DFT results

At the r2SCAN level, Co substituting for Sn in Ta3Sn (Pm-3n) (6.25% Co) shows a density of states within about 0.4 eV of the Fermi level of 0.919 states/eV per atom.